DFT results

According to r²SCAN+U+rVV10, Bi₂CoSnO₆ (C2/c) has a ΔHf of -1.5 eV/atom. At the r2SCAN level, In₂NbO₃ (P2₁) shows a ΔHf of -1.9 eV/atom. At the r2SCAN level, NbCrC₂ (R-3m) shows a ΔHf of -0.3 eV/atom. At the r2SCAN level, MnFe2Ni9 (P-3m1) shows a ΔHf of -0.2 eV/atom. According to r2SCAN, ZrNb3Fe8 (P3m1) has a ΔHf of -0.1 eV/atom. According to r²SCAN+D4, C₂₀H₂O₁₀N₂₀Se₁₈ (P-1) has a ΔHf of 0.2 eV/atom. At the r2SCAN level, Cu₃MoO₃ (C2/m) (without spin polarization) shows a ΔHf of -1.1 eV/atom. At the r²SCAN+rVV10 level, Cd₂AsSe₄F (P1) shows a ΔHf of -0.7 eV/atom. According to r²SCAN+rVV10, Sc₂Te₂Se (Pbcn) has a ΔHf of -1.5 eV/atom. According to r2SCAN, Rh₂Si₃Bi (P2₁/m) has a ΔHf of -0.5 eV/atom. At the r²SCAN+rVV10 level, copper pyrophosphate (Cu₂P₂O₇) (P-1) shows a ΔHf of -1.8 eV/atom. According to r2SCAN, Mn6CoIr2 (C2/m) has a ΔHf of -0.3 eV/atom. At the r²SCAN+D4 level, Cd₂SeI₂ (Cmc2₁) shows a ΔHf of -0.7 eV/atom. At the r2SCAN level, CuZr₂N₃ (P2₁/m) shows a ΔHf of -1.3 eV/atom. At the r2SCAN level, Ti₈Co₂CuC₈ (I4/mmm) shows a ΔHf of -0.8 eV/atom. At the r2SCAN level, Sr₂BeSi₂O₇ (P-42₁m) shows a ΔHf of -3.2 eV/atom. At the r²SCAN+rVV10 level, Cr₂Mo₂Te₅ (C2/m) shows a ΔHf of -0.2 eV/atom. According to r²SCAN+rVV10, Sn2RuSe6 (R-3) has a ΔHf of -0.3 eV/atom. At the PBEsol level, CaCeBiAuO₆ (P2/m) shows a ΔHf of -2.0 eV/atom. According to r²SCAN+U, Cu₃SnO₅ (C2/c) has a ΔHf of -1.1 eV/atom. At the r2SCAN level, WNF (P3) shows a ΔHf of -1.4 eV/atom. At the r2SCAN level, ScGaAl2O6 (Pna21) shows a ΔHf of -3.1 eV/atom. At the r2SCAN level, Sr₂Mg₃O₅ (Pmmn) shows a ΔHf of -2.9 eV/atom. At the r2SCAN level, VAl₃C₃ (P6₃/mmc) shows a ΔHf of -0.2 eV/atom. At the r2SCAN level, KAlTe₂ (I-42d) shows a ΔHf of -0.9 eV/atom. According to r2SCAN, Li₇O₂ (P-3m1) has a ΔHf of -1.2 eV/atom. At the r²SCAN+U level, CuFeCrO3 (P21/m) shows a ΔHf of -1.6 eV/atom. At the r2SCAN level, SrMoSiO₆ (P1) shows a ΔHf of -2.8 eV/atom. According to r²SCAN+rVV10, CTeO₅ (P-1) has a ΔHf of -1.1 eV/atom. According to r²SCAN+rVV10, Hf₂TeO₆ (C2/c) has a ΔHf of -2.9 eV/atom. According to r2SCAN, Sr₃PtTe₄ (Pmma) has a ΔHf of -1.5 eV/atom. At the r2SCAN level, ZnFe₂GeN₄ (P222₁) shows a ΔHf of -0.2 eV/atom.